Computed values

compound	space group	case	theory	remark	result
bare SrO-terminated tetragonal SrTiO₃(001) after adsorption of 5.0 HCl per nm²	-	1.21 nm² surface cell	r2SCAN+rVV10	a rebuilt layer, which a real surface needn't reach	mean net atomic charge (Bader) before modification, surface O that gains 1 added H neighbours -1.39 e; final-state mean Bader charge of surface oxygen bonded to 1 added H -1.35 e; mean length of the intact back bonds to Sr, Ti before the modification (surface O bonded to 1 H of the added atoms) 2.492 Å; mean length of the intact back bonds to Sr, Ti after the modification (surface O bonded to 1 H of the added atoms) 2.499 Å
wurtzite AlN with As on 2.08% of the anion sites	-	stress-free, Al48N47As cell, uniform polarization reversal through the layered hexagonal structure	DFT-r2SCAN	not checked against measurements	polarization switching barrier 259.2 meV per formula unit; reaction energy of polarization switching, E_final − E_initial, without dopant rearrangement 0.0 meV per formula unit; switched charge density along c divided by two (P_s) 132.8 μC/cm²
the reaction Rh(CH2CHCH2)(CO)2* → Rh(CH2CHCH)(CO)2* + H* on Al/Rh-terminated RhAl(110) precovered with 4.0 C2H5 per nm²	-	1.01 nm² cell	harmonic transition-state theory on optB88-vdW//rev-vdW-DF2	the same calculation in rev-vdW-DF2 missed its lab check on clean surfaces' barriers; the layer rearranges into a higher form than its reference, and a lower one may exist; the barrier may be too high, as the path starts above the reactants' lowest state; may be too fast, as any rise to the separated fragments isn't counted	log10(k_f/s⁻¹) at 200 °C -2.6; log10(k_f/s⁻¹) at 300 °C 0.1; log10(k_f/s⁻¹) at 400 °C 2.1
elementary step Mo(NH₂)(PF₃)₂* → Mo(PF₃)₂* + NH₂* on the Mo/N termination of β-Mo₂N(001)	-	-	rev-vdW-DF2	this method puts whole depositions too far uphill	reaction energy with each species adsorbed separately 0.21 eV
RuTi	Pm3̄m	diffusion of interstitial N, at 1 bar N₂, assuming a dilute solution and no compound formation	PBEsol + harmonic transition-state theory on rescaled r2SCAN geometries and vibrations	not checked against measurements; beyond the dilute limit, so only a formal value	log₁₀ of the permeability Φ (atoms m⁻¹ s⁻¹) at 100 °C -2.6; log₁₀ of the permeability Φ (atoms m⁻¹ s⁻¹) at 400 °C 6.6
gas-phase oxidative addition MoHCp(CO)2 + CH3OH → MoH2(CH3O)Cp(CO)2	-	-	r2SCAN-D4//ωB97X-D3(BJ)	the same calculation in ωB97M-V missed its lab check on activation energies	enthalpy of activation at 298 K (singlet pathway, from separated reactants) -10.9 kJ mol⁻¹
amorphous Ga-Zn mixed oxide with a molar Ga-to-Zn ratio of 5:1	-	O atom (bonded to 3 Ga and 1 Zn; 2.54 Å from the defect) at an O vacancy (charge +2; the missing O was bonded to 2 Ga and 2 Zn; nearest metals Ga at 2.2 Å, Ga at 2.4 Å, Zn at 2.5 Å, Zn at 2.8 Å and Ga at 3.4 Å)	DFT-r2SCAN	not checked against measurements; a learned potential made the glass; without the cell's charged background, about 0.2 eV higher per unit of positive charge; with the core hole its sign may differ	initial-state chemical shift of the O 1s binding energy from its mean in the defect-free film 0.85 eV; initial-state chemical shift of the O 1s XPS binding energy from the same atom's defect-free value 0.40 eV
substrate-free HfO₂ film with a thickness of 8 cation layers, cut parallel to the (101) plane of the polar Pca21 crystal	-	ε_biaxial = -1.5%, bare slab, polar axis ∥ [001]	r2SCAN+rVV10	this method missed its lab check; it may have no barrier to the lower form; only metastable	cation interlayer relaxation Δd_1,2 vs. bulk (counted from the P+ surface) 0.2 %; cation interlayer relaxation Δd_2,3 vs. bulk (counted from the P+ surface) -4.3 %; cation interlayer relaxation Δd_3,4 vs. bulk (counted from the P+ surface) -2.9 %; cation interlayer relaxation Δd_4,5 vs. bulk (counted from the P+ surface) 3.2 %; cation interlayer relaxation Δd_5,6 vs. bulk (counted from the P+ surface) 3.3 %; cation interlayer relaxation Δd_6,7 vs. bulk (counted from the P+ surface) 6.1 %
a-InGaZnO (In:Ga:Zn = 1:2:1)	-	O atom (bonded to 3 Ga; 3.23 Å from the defect) at an O vacancy (charge 0; the missing O was bonded to 2 Ga and 1 Zn; nearest metals Zn at 1.6 Å, Ga at 1.7 Å, Ga at 2.3 Å, Ga at 2.8 Å and Zn at 3.7 Å)	DFT-r2SCAN	not checked against measurements; a learned potential made the glass; with the core hole its sign may differ	initial-state chemical shift of the O 1s binding energy from its mean in the defect-free film -0.12 eV; initial-state chemical shift of the O 1s XPS binding energy from the same atom's defect-free value 0.02 eV
reconstructed amorphous SiO₂ with OH, plus 0.7 HF per nm²	-	recoil ejection of Si(OH)2 from the surface, single trajectory, recoil energy 16.64 eV, whole Si(OH)₂ group kicked along the outward surface normal, 2 Si–O bonds to the surface, group's Si atom 2.52 Å below the topmost atom, 1.45 nm² cell, 0 K	r2SCAN molecular dynamics	a learned potential made the glass	potential energy change ΔV at 82.78 fs along the trajectory 11.07 eV; potential energy change ΔV at 103.35 fs along the trajectory 11.44 eV; potential energy change ΔV at 130.93 fs along the trajectory 11.99 eV; potential energy change ΔV at 162.43 fs along the trajectory 11.32 eV
Ge₄Se₃S	P1̄	Ruᵢ, ordered alloy	r2SCAN+rVV10 with HSE06 band edges	a lower state may be missing; less sure for a partly filled d or f shell; a charge may not be stable	double donor level (2+/+) above E_v 0.45 eV; double donor level (2+/+) below E_c 1.01 eV; donor level (+/0) above E_v 0.55 eV; donor level (+/0) below E_c 0.90 eV; acceptor level (0/-) above E_v 0.73 eV; acceptor level (0/-) below E_c 0.72 eV
reaction Rh(MeCp)(chd)* + O* → Rh(cyclo[C(CH2)CHCHCHCH])(chd)* + OH* on Rh(100)	-	chd: 1,3-cyclohexadiene	harmonic transition-state theory on r2SCAN+rVV10//rev-vdW-DF2	the same calculation in rev-vdW-DF2 missed its lab check on barriers; an adsorbate's ring lies on the surface, and has nearly left its metal	log10 of the backward rate constant in site⁻¹ s⁻¹ at 300 °C and unit coverages -22.6
inward N diffusion at Al-terminated θ-CuAl₂(001)	-	9.6 N/nm² (7/cell), weakest-bound adatom, surface → subsurface (≤ 2.15 Å deep), most stable site of each, rest on the surface	RPBE on rescaled rev-vdW-DF2 geometries	not checked against measurements; the layer reconstructs the surface, and other reconstructions may be lower; metastable, as a structure with another adatom moved lies lower; a whole plane shifted sideways, so it may depend on the slab's size; a lower route may have been missed; a lower minimum on the outer side makes the barrier from there higher; not the effective barrier, as the route passes a lower minimum that would trap the atom	transition-state energy relative to the initial state, excluding zero-point energy 0.39 eV
amorphous In-Ga-Zn oxide (In:Ga:Zn = 1:3:6)	-	O atom (bonded to 4 Zn at 1.89 to 2.05 Å), defect-free, quenched sample 7	HSE06 on r2SCAN geometries	such values missed their lab check; a learned potential made the glass	¹⁷O C_Q -1.98 MHz
HfZrO₄	Pc	Pt_Hf, polar orthorhombic phase, Hf and Zr in alternate (001) planes, charge -3, spin 1/2, about C1 symmetry, nucleus: O with 1 Pt at 2.00 Å, 2 Zr at 2.04 to 2.44 Å and 1 Hf at 2.20 Å, 2.0 Å from the atom with the most spin, mean of 2 alike	DD-PBE0 on HSE06 geometries	this charge is never the stable one	isotropic hyperfine interaction with the oxygen-17 nucleus -5.58 MHz; uniaxial hyperfine constant b of the oxygen-17 nucleus (A∥ = a + 2b) -2.38 MHz; ¹⁷O quadrupole coupling constant -4.48 MHz; net spin within the atom's Voronoi cell 0.016 electrons
clean Ru(0001)	-	one impact of a neutral 25 eV H atom, perpendicular impact, aimed 0.77 Å laterally from a surface Ru atom at the very top and 1.30 Å from a deeper Ru atom 2.0 Å beneath the top, 0 K slab	r2SCAN molecular dynamics	one trajectory, not a mean; leaves out the loss to the electrons, which may be larger	max. H depth relative to the highest host atom (positive below, negative above) 1.25 Å; minimum projectile–Ru distance along the trajectory 0.83 Å; max. recoil energy (target Ru atoms) 0.73 eV